Computed values

Crystal & Space group & Case & measured & Theory & Remark & Result \\
\hline
AuTa$_{48}$Ge$_{15}$ & P1 & - & - & r2SCAN & - & bulk modulus 212 GPa \\
Mg2ZnBeTe4 & I-4 & - & - & r2SCAN & - & formation energy -0.76 eV/atom \\
ReBa$_2$NaO$_6$ & Fm$\bar{3}$m & - & - & r2SCAN & - & formation energy -2.56 eV/atom \\
Ti5Ru8Ge3 & Pm-3m & - & - & r2SCAN & - & density 9.41 g/cm³; energy above competing phases 6 meV/atom; cohesive energy 6.12 eV/atom \\
BaHo$_3$(OH)$_{10}$F·H$_2$O & P1 & - & - & r2SCAN & - & volume 9.4 Å³/atom \\
Os$_4$YSr$_2$NaSi$_4$ & P4/mmm & - & - & r2SCAN & - & bulk modulus 44 GPa \\
Sc$_2$As & P4/nmm & species: O2 & - & r2SCAN & - & energy given off on taking up O2 12.85 eV per molecule; mass that the first step takes up as O2 4.9 % \\
Ni$_2$BaP$_4$ (0001) & P6$_2$22 & spin-paired calculation & - & r2SCAN & - & work function 2.72 eV \\
GdCd5AlSn5Sb3As9 & P1 & (100) surface & - & r2SCAN & perhaps lowered by a distortion & surface energy 0.58 J/m2 \\
hexagonal MgB$_2$ (10$\bar{1}$3) & - & - & - & PBEsol & - & surface energy 1.97 J/m2 \\
Lu$_8$Si$_8$O$_{27}$ & P1 & - & - & r2SCAN & - & magnetic moment 0.00 μB/atom \\
LiZn2BS4 & I-42m & - & - & r2SCAN & - & magnetic moment 0.00 μB/atom \\
W$_4$NiS$_8$ & P2$_1$/m & - & - & r2SCAN & - & shear modulus 35 GPa; Young's modulus 86 GPa \\
Rb$_7$GaBF$_4$Br$_7$ & R3m & - & - & r²SCAN+rVV10 & - & magnetic moment 0.00 μB/atom \\
Au$_2$Hf$_3$C$_2$ (0001) & R$\bar{3}$m & slab: large & - & r2SCAN & - & adsorption energy of F by r2SCAN -0.38 eV \\
Zr5In2C3H2 & P3m1 & - & - & r2SCAN & - & volume 15.0 Å³/atom \\
SnIr$_2$Ti$_2$Te & P$\bar{4}$m2 & - & - & r2SCAN & - & magnetic moment 0.00 μB/atom \\
Ca$_3$SiO (110) & Pm$\bar{3}$m & - & - & r²SCAN+rVV10 & may be polar & surface energy 1.63 J/m2 \\
TiZrC$_2$ (10$\bar{1}$4) & R$\bar{3}$m & - & - & r2SCAN & - & work function 4.28 eV \\
SmTaON2 & Pmn21 & - & - & r2SCAN & - & bulk modulus 214 GPa \\
HfPt5Ga2 & I4/mmm & (001) surface, sites: 2 & - & RPA, on RPBE's structures & - & adsorption energy of CO in the RPA -0.05 eV \\
La$_3$O$_4$ & P$\bar{3}$m1 & - & - & r2SCAN & - & volume 18.4 Å³/atom \\
Ni$_{17}$Lu$_2$ & P6$_3$/mmc & - & density = 9.591 g/cm³ (from lattice constants) & r2SCAN & - & density 9.80 g/cm³; energy above competing phases 11 meV/atom; cohesive energy 4.80 eV/atom; states at Fermi level 1.01 per eV per atom \\
HfCs$_2$I$_4$Br$_2$ & P4$_2$/mnm & - & - & r²SCAN+rVV10 & - & magnetic moment 0.00 μB/atom \\
Li3In3Ga2Nb4O8 & P-3 & - & - & r2SCAN & - & magnetic moment 0.00 μB/atom \\
NiYSi & P6$_3$/mmc & - & - & r2SCAN & - & formation energy -0.82 eV/atom \\
IrCaO$_3$ & C2/m & - & - & r2SCAN & - & formation energy -1.81 eV/atom \\
beta-Y2Si2O7 & C2/m & - & - & PBE0 & - & magnetic moment 0.00 μB/atom \\
BAs$_3$N & P312 & - & - & r2SCAN & - & volume 22.8 Å³/atom \\
Ni$_3$La$_4$O$_{10}$ (131) & Cmce & - & - & r2SCAN & - & work function 4.66 eV \\
CuBiPbO$_2$S & P4/nmm & - & - & rev-vdW-DF2 & - & volume 17.7 Å³/atom \\
ZnCd$_4$Rh$_4$V & Cmmm & - & - & r2SCAN & - & magnetic moment 0.00 μB/atom \\